MgPd₂As, (001)-cut slab, thickness ≈ 8 Å, indices referred to the ordered cell, Zn substituted for the outermost Mg by HSE06 hybrid DFT => calculated band-gap energy 0.00 eV
ordered Ca₂CdAs₀.₅P₀.₅Sb in Cm, No. 8 by TPSS => calculated band-gap energy 0.81 eV
CaCo2Si2N in I4/mmm, (100) surface, 5.5 Å film by HSE06 hybrid DFT => calculated band-gap energy 0.00 eV
Li, (0001) film, about 15 Å thick, with Mn for the outermost Li by r2SCAN meta-GGA => calculated band-gap energy 0.00 eV